With optPBE-vdW, we obtain for Rh3Ni2 (space group R-3m) a net magnetic moment μ of 0.25 Bohr magnetons per atom. Calculations on tetragonal calcium titanate (space group I4/mcm, No. 140) (+2.4% uniaxial strain along [100]) with rigid-ion Morse (force field) yield a total energy per atom referenced to zero strain of 4.734 meV per atom and a uniaxial stress (tension positive) of 5.544 GPa. With WC, we obtain for PtCo2Ni9 (space group P4/mmm, No. 123) (at 4 GPa) a DOS near E_F (about ±0.4 eV) of 1.369 states/eV per atom, a degree of spin polarisation around E_F of -66.84 % and a maximum spin magnetic moment on a single atom of 1.755 Bohr magnetons. With PET-MAD-S 1.6 (machine-learned potential), we obtain for TaMo7 (space group P4/mmm) a min. optical phonon freq. at Γ (imag. as negative) of 115.4 cm⁻¹.